RPBE//rev-vdW-DF2 run on SiH3CH3 adsorbed on Si-terminated PtSi(011) (axes b < a < c) (remark: the same calculation in rev-vdW-DF2 missed its lab check) finished: surface binding energy of the adsorbate, Eb (negative if bound) = 0.17 eV, formation energy E_f with respect to gaseous CH4, SiH4 and H2 = 0.49 eV
LAK on r2SCAN geometries run on amorphous InGaZnO4 (cooled at 3 K/ps), H atom (neighbours In at 1.78 Å (which has 5 O), In at 2.03 Å (4 O); nearest O at 2.54 and 2.55 Å) at an O vacancy holding one H (charge -1; as H on metal; the missing O was bonded to 2 In and 1 Zn; nearest metals Zn at 1.4 Å, Ga at 1.5 Å, In at 2.4 Å, Zn at 2.9 Å and Zn at 3.5 Å) (remark: such values missed their lab check, which had only other elements; a learned potential made the glass; metals trap two of the electrons, and in HSE06 such forms are almost never as stable as charge +1) finished: NQCC C_Q for ²H = 0.054 MHz, electric field gradient asymmetry parameter = 0.49
PBE0-D3(BJ) run on gaseous CrO2(NH2)2 finished: total dipole moment = 3.04 D, orbital energy of the HOMO = -7.38 eV, calculated frontier orbital energy gap = 4.57 eV, zero-point vibrational correction = 151.3 kJ/mol, standard molar entropy at 298 K = 340 J/(mol K), calculated harmonic wavenumber of the strongest IR absorption band = 177 cm^-1
BEEF-vdW on rescaled rev-vdW-DF2 geometries run on As in place of one Mo atom 1.5 Å below the Si-terminated Mo3Si(110) surface, As relaxes off the site (remark: the same calculation in rev-vdW-DF2 missed its lab check on pure metals) finished: substitution energy E_sub with AsH3 gas minus 3/2 H2 as the As reservoir and solid Mo as the Mo reservoir = -0.05 eV, segregation energy relative to the equivalent site 4.1 Å below the surface (negative if this site is favored) = -1.16 eV
harmonic transition-state theory on optB88-vdW//rev-vdW-DF2 run on the reaction cyclo[CH(SiCl)CHCHCHCH]* → cyclo[CH(Si)CHCHCHCH]* + Cl* on Si-terminated TiSi(210) (axes b < c < a) (remark: the same calculation in rev-vdW-DF2 missed its lab check on barriers) finished: lg(k_fwd/s⁻¹) at 200 °C = 10.2, lg(k_fwd/s⁻¹) at 300 °C = 10.7, lg(k_fwd/s⁻¹) at 400 °C = 11.0, log10 of the reverse reaction rate per site in s⁻¹ at unit coverages and 300 °C = 12.1
DFT-HSE06 run on normal spinel MgAl2O4, Cr_Al (remark: this method missed its lab check on levels) finished: free-to-bound emission linewidth at 300 K (electron capture in charge state +1) = 0.76 eV
RPBE//rev-vdW-DF2 run on elementary step SiF2CH3* → SiFCH3* + F* at the Ni/Si-terminated (111) surface of NiSi finished: forward activation barrier from the adsorbed reactant = 0.84 eV
harmonic transition-state theory on RPBE//rev-vdW-DF2 run on reaction Al(CH3CH(CH2)CH3)2(Cp)* → Al(CH3CH(CH2)CH3)2* + (Cp)* on Al-terminated γ-TiAl(110) (remark: no saddle was found on the path) finished: log10 of the reverse reaction rate per site in s⁻¹ at unit coverages and 300 °C = 3.8, log10 of the reactive sticking probability at 300 °C = -14.5
transition-state theory on optB88-vdW//r2SCAN+rVV10 run on pristine Ru(0001), (cyclopentadienyl)tris(dimethylamido)hafnium adsorbed on a full inhibitor layer of trimethoxy(propyl)silane (bound by Si(nPr)(OMe)3 → SiC6H15O3* + ½ H2; 1.9 per nm²), 1.57 nm² cell (remark: not checked against measurements; with estimated vibrations) finished: activation energy of non-dissociative desorption at 250 °C (Arrhenius) = 0.86 eV, decadic logarithm of the molecular desorption rate constant in s⁻¹ at 150 °C = 8.8, decadic logarithm of the molecular desorption rate constant in s⁻¹ at 250 °C = 10.8, decadic logarithm of the molecular desorption rate constant in s⁻¹ at 350 °C = 12.1
r2SCAN+rVV10 run on substrate-free HfO2 film with a thickness of 5 cation layers, cut parallel to the (111) plane of the polar Pca21 crystal, polar axis c, at -3% biaxial strain, with 1 × (OH⁻ added on the positive face and H⁺ added on the negative face) per 42 Å² cell (remark: not checked against measurements; sensitive to the arrangement of H) finished: E_vac(P+ face) − E_vac(P− face) = 0.03 eV
HSE06 on r2SCAN geometries run on amorphous GaZnO_x (Ga/Zn = 1/1), Ga atom (bonded to 4 O; 3.95 Å from the defect) at an O vacancy holding one H (charge +1; as H on metal; the missing O was bonded to 2 Ga and 2 Zn; nearest metals Ga at 1.8 Å, Zn at 2.0 Å, Ga at 2.5 Å, Zn at 2.7 Å and Zn at 2.9 Å) (remark: such values missed their lab check; a learned potential made the glass) finished: ⁷¹Ga quadrupole coupling C_Q (eQV_zz/h) = 20.1 MHz
DFT-PBEsol run on Mo, S_Mo (remark: a doubtful electronic state; this method missed its lab check) finished: lowest eigenvalue of the elastic dipole tensor (positive for lattice expansion) = -6.4 eV, intermediate eigenvalue of the elastic dipole tensor (positive for lattice expansion) = -6.2 eV, largest eigenvalue of the defect force-dipole tensor (positive when the defect expands the lattice) = -6.2 eV